Crystal, Symmetry, Functional, Remark, Computed widest DOS gap near the Fermi level EF [eV]
Cu2CdGeSe3Te, "Cm, No. 8", HISS, doubtful, 1.140